Simulation summary

| compound | symmetry | case | lab value | theory | heat of formation [eV atom⁻¹] |
|---|---|---|---|---|---|
| zirconium nitride | P6_3/mmc, hexagonal | nonmagnetic calculation | ZrN (Fm-3m): formation enthalpy = -355.6 kJ/mol, or -1.843 eV/atom | r²SCAN | -1.81 |
| CsCrBr3 | C2/m | - | - | r2SCAN+rVV10 | -1.47 |